crystal; space group; case; method; remark; result; lab value
MnCoPdNi; Pmmm, #47; +0.5% biaxial strain parallel to (001); PBEsol; -; "density of states N(E) averaged over approximately E_F ± 0.2 eV 1.245 states/eV per atom; near-E_F spin polarization -13.10 %; maximum spin magnetic moment on a single atom 3.160 μB; total energy per atom referenced to zero strain 0.281 meV atom⁻¹; average in-plane stress (σ_xx + σ_yy)/2 (tensile > 0) 1.121 GPa"; -
Cu₂ZrP₂; P-3m1, #164; +0.8% biaxial strain parallel to (0001); PBEsol; -; "density of states N(E) averaged over approximately E_F ± 0.2 eV 0.139 states/eV per atom; total energy per atom referenced to zero strain 1.506 meV atom⁻¹; average in-plane stress (σ_xx + σ_yy)/2 (tensile > 0) 2.161 GPa"; -
Hf2CO; R-3m; -; LDA (VWN); -; "density of states N(E) averaged over approximately E_F ± 0.2 eV 0.268 states/eV per atom; ⟨v_F⟩ 7.204 10⁵ m/s"; -
Ta₂WMoC₄; Amm2, #38; +1.5% biaxial strain parallel to (010); r²SCAN+SOC; -; density of states N(E) averaged over approximately E_F ± 0.2 eV 0.593 states/eV per atom; -
Ba3C; P63/mcm; -; r²SCAN; -; density of states N(E) averaged over approximately E_F ± 0.2 eV 0.817 states/eV per atom; -
WGeSi; Cm; +2.4% uniaxial strain along [100]; PBEsol; -; "density of states N(E) averaged over approximately E_F ± 0.2 eV 0.185 states/eV per atom; total energy per atom referenced to zero strain 10.19 meV atom⁻¹; uniaxial normal stress (compression negative) 9.256 GPa"; -
AlBAs₂; C2/m, #12; -; rev-vdW-DF2; -; density of states N(E) averaged over approximately E_F ± 0.2 eV 0.106 states/eV per atom; -
CrMoN₂; Pmm2, #25; -1.5% biaxial strain parallel to (001); vdW-DF-cx; -; "density of states N(E) averaged over approximately E_F ± 0.2 eV 0.599 states/eV per atom; ⟨v_F⟩ 3.628 10⁵ m/s; total energy per atom referenced to zero strain 10.88 meV atom⁻¹; average in-plane stress (σ_xx + σ_yy)/2 (tensile > 0) -13.14 GPa"; -
Hf₂VN₃; I4/mmm, #139; lattice parameters set to Hf₂ZrN₃ values; PBE; doubtful; density of states N(E) averaged over approximately E_F ± 0.2 eV 0.439 states/eV per atom; -
TaNbRu2; P4/mmm; +1.6% biaxial strain in the (001) plane; TPSS; -; "density of states N(E) averaged over approximately E_F ± 0.2 eV 0.900 states/eV per atom; ⟨v_F⟩ 3.693 10⁵ m/s"; -
ZrNbC₂; P4/mmm, #123; -; PBE; -; "density of states N(E) averaged over approximately E_F ± 0.2 eV 0.318 states/eV per atom; ⟨v_F⟩ 6.609 10⁵ m/s; VRH shear modulus G 190.3 GPa; polycrystalline Young's modulus (Hill) 458.9 GPa; second-order elastic constant C11 494.9 GPa; second-order elastic constant C12 166.7 GPa"; Zr0.5Nb0.5C (alloy, Fm-3m): Young's modulus = 451 GPa (before irradiation)
WReS₂Se₂; P-6m2, #187; -; LDA; -; "density of states N(E) averaged over approximately E_F ± 0.2 eV 0.508 states/eV per atom; maximum spin magnetic moment on a single atom 0.000 μB"; -
FeCoPtNi; Pmmm; -; WC; -; "density of states N(E) averaged over approximately E_F ± 0.2 eV 0.718 states/eV per atom; ⟨v_F⟩ 3.701 10⁵ m/s; near-E_F spin polarization -36.10 %; maximum spin magnetic moment on a single atom 2.858 μB"; -
MoFeB₂; Pmc2₁, #26; -; PBEsol; -; "density of states N(E) averaged over approximately E_F ± 0.2 eV 0.627 states/eV per atom; near-E_F spin polarization -39.11 %; maximum spin magnetic moment on a single atom 1.396 μB"; -
LaScFe4; F-43m; -; PBEsol; -; "density of states N(E) averaged over approximately E_F ± 0.2 eV 1.099 states/eV per atom; near-E_F spin polarization -23.68 %; maximum spin magnetic moment on a single atom 1.903 μB"; -
W₂MoN₃; Amm2, #38; -1.5% biaxial strain parallel to (010); BLYP; -; "density of states N(E) averaged over approximately E_F ± 0.2 eV 0.550 states/eV per atom; total energy per atom referenced to zero strain 10.12 meV atom⁻¹; average in-plane stress (σ_xx + σ_yy)/2 (tensile > 0) -10.52 GPa"; -
copper indium telluride (CuInTe₂); C2/m, #12; (100) in-plane biaxial strain of +1%, no out-of-plane cell relaxation; PBE+D4; -; "density of states N(E) averaged over approximately E_F ± 0.2 eV 0.650 states/eV per atom; ⟨v_F⟩ 5.919 10⁵ m/s; total energy per atom referenced to zero strain 2.155 meV atom⁻¹; average in-plane stress (σ_xx + σ_yy)/2 (tensile > 0) 1.306 GPa"; -
TiCoSi; P-62m, #189; uniaxial strain ε = -1% along [1-100]; PBE; -; "density of states N(E) averaged over approximately E_F ± 0.2 eV 0.734 states/eV per atom; total energy per atom referenced to zero strain 1.007 meV atom⁻¹; uniaxial normal stress (compression negative) -2.421 GPa"; -
δ1-molybdenum mononitride; -; -; PBEsol; -; "density of states N(E) averaged over approximately E_F ± 0.2 eV 0.532 states/eV per atom; ⟨v_F⟩ 6.382 10⁵ m/s"; -
Sc2Hf2Al3; P6/mmm; -; WC; -; density of states N(E) averaged over approximately E_F ± 0.2 eV 0.831 states/eV per atom; -
infinite-layer CaFeO₂; P4/mmm, #123; -; PBE; -; "density of states N(E) averaged over approximately E_F ± 0.2 eV 0.444 states/eV per atom; ⟨v_F⟩ 3.721 10⁵ m/s; near-E_F spin polarization -59.02 %; maximum spin magnetic moment on a single atom 2.719 μB"; -
TaWMo₂C₄; P3m1, #156; lattice parameters set to TaWMo₂N₄ values; r²SCAN+rVV10; -; density of states N(E) averaged over approximately E_F ± 0.2 eV 0.327 states/eV per atom; -
B27 titanium monosilicide; -; uniaxial strain ε = +2.4% along [001]; LDA (VWN); -; density of states N(E) averaged over approximately E_F ± 0.2 eV 0.333 states/eV per atom; -
SnBi₂S₆; R3, #146; (0001) in-plane biaxial strain of +2%, no out-of-plane cell relaxation; PBE+D3(BJ); -; "density of states N(E) averaged over approximately E_F ± 0.2 eV 0.500 states/eV per atom; total energy per atom referenced to zero strain 4.173 meV atom⁻¹; average in-plane stress (σ_xx + σ_yy)/2 (tensile > 0) 1.269 GPa"; -
Cr₄MnFeB₄; P4/m, #83; +1.5% uniaxial deformation along [001], cell otherwise fixed; PBEsol; -; "density of states N(E) averaged over approximately E_F ± 0.2 eV 0.796 states/eV per atom; near-E_F spin polarization 8.05 %; maximum spin magnetic moment on a single atom 1.468 μB; total energy per atom referenced to zero strain 2.780 meV atom⁻¹; uniaxial normal stress (compression negative) 6.670 GPa"; -
NaVO2S; P4/mmm; on the lattice of NaTaO2S; r²SCAN; doubtful; density of states N(E) averaged over approximately E_F ± 0.2 eV 0.111 states/eV per atom; -
rutile iridium oxide; -; uniaxial strain ε = -1% along [001]; PBEsol; -; "density of states N(E) averaged over approximately E_F ± 0.2 eV 0.469 states/eV per atom; total energy per atom referenced to zero strain 1.684 meV atom⁻¹; uniaxial normal stress (compression negative) -5.049 GPa"; -
SrCdRuO₄; I4mm, #107; -; r²SCAN; -; "density of states N(E) averaged over approximately E_F ± 0.2 eV 0.222 states/eV per atom; near-E_F spin polarization -35.31 %; maximum spin magnetic moment on a single atom 1.031 μB"; -
SnTiMoSe₆; Cm, #8; -; rev-vdW-DF2; doubtful; density of states N(E) averaged over approximately E_F ± 0.2 eV 0.447 states/eV per atom; -
Nb₃Sb; Pm-3n, #223; +1% biaxial strain parallel to (111); optB88-vdW; -; density of states N(E) averaged over approximately E_F ± 0.2 eV 0.641 states/eV per atom; -
ZrNbCN; R3m, #160; (0001) in-plane biaxial strain of +2%, no out-of-plane cell relaxation; MS2; -; "density of states N(E) averaged over approximately E_F ± 0.2 eV 0.342 states/eV per atom; ⟨v_F⟩ 6.586 10⁵ m/s"; -
B2 NiMn; -; -; WC; -; "density of states N(E) averaged over approximately E_F ± 0.2 eV 0.783 states/eV per atom; ⟨v_F⟩ 3.431 10⁵ m/s; near-E_F spin polarization -63.59 %; maximum spin magnetic moment on a single atom 3.377 μB"; -